{"formula": "amorphous SiO2 with 4.1 Si-CH3 per nm²", "case": "C atom (in a molecule with no bond to the surface; bonded to 2 H, C and Si) of intact adsorbed Si(nPr)(OMe)3, coverage 0.69 per nm²", "xc": "r²SCAN ΔSCF on r²SCAN+rVV10 geometries", "remark": "not checked against measurements; one small patch, and a learned potential made the glass", "core-level C 1s binding-energy shift (relative to C bonded to 2 H, C and Si in gaseous Si(nPr)(OMe)3) [eV]": -0.74, "initial-state part of the C 1s shift (relative to C bonded to 2 H, C and Si in gaseous Si(nPr)(OMe)3) [eV]": -0.14, "final-state (screening) part of the C 1s shift (relative to C bonded to 2 H, C and Si in gaseous Si(nPr)(OMe)3) [eV]": -0.60}